Calculated properties

ClF2GeK (space group P21/m, no. 11), (010) surface plane, 11.7 Å film by HSE => ionization potential 6.77 eV
Ti-Mo-Rh compound Ti3MoRh2 (space group P-3m1, no. 164) by AM05 => calculated band gap 0.00 eV
Mg-Pt-Ag-Ga compound MgPtAgGa (space group F-43m, no. 216), (110) surface plane, 8.9 Å film by GGA-PBEsol => work function Φ 4.46 eV
ScIr2In (space group P4/mmm), neutral Sc vacancy, 32-atom cell by MVS => electronic density of states near the Fermi level (within about 0.4 eV) 0.345 states/eV per atom